r²SCAN gives the (110) surface of VTaC2 (space group P4/mmm) (4.4 Å film) a workfunction of 3.48 eV. PBE+D3 gives substitutional Cu on the Zn site (Cu$_{\mathrm{Zn}}$) in a sheet of zinc gallium sulfide (1 of 4 replaced) a workfunction of 4.71 eV. PBEsol predicts that the (110) tetragonal Ta$_{2}$VC$_{3}$ surface (space group I4/mmm) (4.4 Å thick film) has a workfunction of 3.55 eV. PBE+D3(BJ) gives a two-dimensional crystal of Pt2SSeTe2 (space group P3m1, No. 156) (number of layers: 1) (remark: doubtful) a workfunction of 4.79 eV. PBE predicts that the (100) orthorhombic TiNiSi$_{2}$ surface (space group Pmn2$_{1}$) (7.6 Å thick film) has a workfunction of 4.26 eV. PBE predicts that a (001) film of Ta2NbSi6 (about 13 Å thick ({0001} on the underlying hexagonal axes)) has a workfunction of 4.29 eV. PW91 predicts that the (001) surface of ScB12 (space group Fm-3m) (11.1 Å film) has a workfunction of 5.43 eV. PBE predicts that the (100) tetragonal SrCu$_{2}$Ge$_{2}$ surface (space group I4/mmm) (8.4 Å thick film) has a workfunction of 3.91 eV. r2SCAN+rVV10 predicts that the (100) tetragonal diiron arsenide surface (9.2 Å thick film) (remark: doubtful) has a workfunction of 4.74 eV. rev-vdW-DF2 gives the (11-20) surface of WC-type MoN (space group P-6m2) (8.5 Å film) a workfunction of 4.40 eV. In experiments on MoN (phase not stated), the work function is 5.33 eV (capacitor top electrode material). PBE predicts that a (110) film of NiAl (about 12 Å thick) has a workfunction of 4.77 eV. rev-vdW-DF2 predicts that the (010) surface of Ta3CN2 (space group Amm2) (9.1 Å film) has a workfunction of 4.72 eV. PBEsol predicts that the (100) tetragonal NaAlGe surface (space group P4/nmm) (6.3 Å thick film) has a workfunction of 3.71 eV. LDA gives the (010) surface of CoNiGeSi (space group Pmn21) (5.3 Å film) a workfunction of 4.74 eV. vdW-DF-cx predicts that a slab model of the (110) surface of HfRu (ca. 9 Å thick, outermost hafnium exchanged for aluminum) has a workfunction of 4.71 eV. PBEsol gives the (11$\bar{2}$0) trigonal Nb$_{2}$CN surface (space group P3m1) (8.1 Å thick film) a workfunction of 3.93 eV.